DFT results

Task: estimate the MACE-MPA-0 (machine-learned potential) result for BaPb2Ti3O9 (space group P3m1, no. 156).
Answer: volume 13.1 Å³ per atom

Q: What does WC give for AgSnSe2 (space group R-3m, no. 166)?
A: The density of states within about 0.4 eV of the Fermi level is 0.287 states/eV per atom.

Q: What does HSE06@PBE give for rhombohedral NaNbO3(11-20) (space group R3c, no. 161) (10.8 Å thick layer)?
A: The ionization potential is 7.71 eV.

Task: estimate the LDA result for a free-standing 2D crystal of MnBi2P2I2 (space group R-3m, no. 166) (2-layer).
Answer: work function 4.98 eV

In the lab, Fe (δ, Im-3m) shows a mean surface energy of 2.08 J/m² (solid at melting point).
Task: estimate the GGA-PBE result for a (110) slab of ferrite (Fe) (4.0 Å thick layer).
Answer: surface energy 2.44 J/m²

Q: What does SevenNet-l3i5+D3(BJ) (machine-learned potential) give for GeSi2N4 (space group Cc)?
A: The formation energy is -0.83 eV per atom.

Task: estimate the GGA-PBEsol result for the point defect V_Ge⁰ in Si2CGe (space group P3m1, no. 156) (+2% biaxial strain in the (0001) plane of the ordered structure, 36-atom supercell, referenced to the pure elements).
Answer: formation energy 2.77 eV

Q: What does r²SCAN give for anatase HfO2(100) (space group I4_1/amd, no. 141) (8.0 Å thick layer)?
A: The surface energy is 1.20 J/m².

Q: What does LDA give for Ni3In2Bi2(001) (space group C2/m, no. 12) (10.2 Å thick layer)?
A: The density of states within about 0.2 eV of the Fermi level is 0.602 states/eV per atom.

Q: What does HSE06@PBE give for ordered In0.5Al0.5Sb (space group P3m1, no. 156)?
A: The calculated widest gap near the Fermi level is 1.196 eV and the calculated gap between filled and empty levels is 1.196 eV.

Task: estimate the GGA-PBEsol result for Mg3Zn2O5 (space group I4/mmm).
Answer: calculated smallest direct gap 3.148 eV

Q: What does GGA-PBEsol give for the point defect V_Cu⁰ in delafossite CuScO2 (space group R-3m, no. 166) (pure-element reservoirs, 28-atom supercell)?
A: The formation energy is 1.19 eV.